HSE06 (partly with r2SCAN force constants) + T-matrix predicts that Sn incorporated on the Al sublattice (SnAl) in wurtzite aluminum nitride (defect charge of -1) (remark: not checked against measurements; the defect's scattering is probably a little low; a charged defect's resonance can depend on the cell's size) has a frequency of the lowest phonon-scattering resonance, sharp or broad, determined from scattering phase shifts of 2.4 THz.

DFT (r2SCAN) predicts that an In atom (bonded to 5 O; 3.03 Å from the defect) at interstitial H (charge +1; as a hydroxyl; nearest metals Zn at 2.5 Å, In at 2.8 Å, In at 2.9 Å, In at 2.9 Å and In at 3.0 Å) in a-In–Ga–Zn–O with cation ratio In:Ga:Zn = 10:1:1 (remark: such values missed their lab check, which had only other elements; a learned potential made the glass; the sign means little, as η is near 1) has a quadrupole coupling constant C_Q of ¹¹⁵In of -190 MHz and an electric field gradient asymmetry parameter of 0.97.

HSE06 on r2SCAN geometries predicts that a Ga atom (bonded to 4 O at 1.81 to 1.86 Å) in a-In–Ga–Zn–O with cation ratio In:Ga:Zn = 3:2:1 (quenched sample no. 3, free of defects) (remark: such values missed their lab check; a learned potential made the glass) has a ⁷¹Ga QCC (C_Q) of -12.8 MHz.

r2SCAN on r2SCAN+rVV10 geometries gives a surface N atom (bonded to H and 3 Ta, and to Hf of the adsorbate; 0.1 Å above the adsorbate-free surface's top heavy atom; one of 2 alike) beside the adsorbed product of the step N-H* + Hf(NMe2)4 → N-Hf(NMe2)3* + HNMe2 on θ-TaN(0001), with a full layer of NH in the places of the next N (surface coverage 1.12 nm⁻²) (remark: an idealized termination; the program warned about the relaxation's electronic state; the product may have lower forms) a Bader atomic charge q(N) in the electronic ground state of -1.53 e, a QTAIM charge of N in the presence of the core hole, including the hole's charge of -1.36 e and a range (max − min) of N 1s shifts over like atoms in the initial-state approximation of 0.08 eV.

PBEsol on rescaled r2SCAN geometries gives a freestanding 1.16 nm thick membrane with (0001) surface orientation, made of Al3Ir [No. 194] (9 atomic layers, Al termination on both faces, as-cut d12 = 1.32 Å to the mixed Al/Ir subsurface layer) a maximum atomic magnetic moment of 0.11 μ_B, a min. on-site moment μ_min (negative if antiparallel to μ_max) of 0.00 μ_B and a signed sum of atomic magnetic moments in the 12-atom cell of 0.41 μ_B.

DD-PBE0 on HSE06 geometries predicts that Au on Si's site next to interstitial Na in diamond cubic Si [Fd-3m] (charge -1, spin 1/2, about C1 symmetry, nucleus: Si with 3 Si at 2.34 to 2.42 Å, 1 Au at 2.50 Å and 1 Na at 2.77 Å, with the most spin) (remark: the isotropic part lacks core polarization) has a ²⁹Si Fermi contact term of -177 MHz and an anisotropic HF interaction constant b for ²⁹Si (defined by A∥ = a + 2b) of -29.1 MHz.

DFT (r2SCAN) gives a Co interstitial defect (Co(i)) in Aurivillius-phase strontium bismuth tantalate [No. 36] a QTAIM charge of the Co atom with the defect in the +5 charge state of 1.68 e, a QTAIM charge of the Co atom with the defect in the +4 charge state of 1.60 e, a QTAIM charge of the Co atom with the defect in the +3 charge state of 1.43 e, a QTAIM charge of the Co atom with the defect in the +1 charge state of 0.97 e and a QTAIM charge of the Co atom with the defect in the -1 charge state of 0.23 e.

r2SCAN+rVV10 gives a C atom (in C10H10O3Y; bonded to H, 2 C and Y; C-C 1.40 Å, C-Y 2.64 Å) of the adsorbed product of the step O-Y(C5H5)2* + O3 → O-Y(C5H5)(C5H5O3)* (earlier: YCp3 binds at O-H and loses Cp as CpH) on α-cristobalite SiO2(101) with 4.9 single silanols per nm² (coverage 0.61 per nm²) (remark: the product may have lower forms) a d(C–H) of 1.08 angstrom and a height z (z = 0 at the top heavy atom of the adsorbate-free surface) of 3.3 angstrom.

DFT (r2SCAN) predicts that O interstitial in amorphous In-Zn-O (In:Zn = 2:1) (site mean, EF set to the CBM, μ = ½E(O2)) (remark: a learned potential made the glass; not checked against measurements, and a related check on crystals missed) has an energy required to form the defect in charge state -2 of -0.39 eV.

optB88-vdW//rev-vdW-DF2 predicts that Ni(CH3CH(CH2)CH3)Cl adsorbed on Al-terminated NiAl(100) (remark: the same calculation in rev-vdW-DF2 missed its lab check) has an E_f (vs. Ni(s), CH4(g), HCl(g), H2(g)) of -0.68 eV.

binary-encounter-Bethe (BEB) theory on G0W0 levels//ωB97X-D3(BJ) gives gaseous MoOCl4 (name: tetrachlorooxomolybdenum) (remark: not checked against measurements) a Maxwellian electron-impact ionization rate coefficient at Te = 2 eV of 3.1e-16 m³/s, a Maxwellian electron-impact ionization rate coefficient at Te = 3 eV of 3.2e-15 m³/s, a Maxwellian electron-impact ionization rate coefficient at Te = 5 eV of 2.4e-14 m³/s and a Maxwellian electron-impact ionization rate coefficient at Te = 10 eV of 1.3e-13 m³/s.

one-shot HSE06 on r2SCAN+rVV10 orbitals and geometries gives an unsupported (101) nanosheet comprising 6 cationic layers of t-Hf0.5Zr0.5O2 (P42/nmc) (indexed on the 3.6 × 3.6 × 5.2 Å cell, Hf and Zr in alternate planes, clean, 1 Ca-for-Hf substitution and 1 O vacancy per surface cell of 45 Å², dopants in the middle layers) (remark: not checked against measurements; the doped film is only metastable; the k-mesh can miss a band edge) an E_vac − E_VBM at the surface with the higher E_vac of 7.89 eV, an ionisation energy on the lower-vacuum-level side of 7.56 eV, an electron affinity (EA) at the higher-vacuum-level face of 2.37 eV, an EA (lower-vacuum-level face) of 2.04 eV and a computed energy gap (counting any surface states) of 5.5 eV.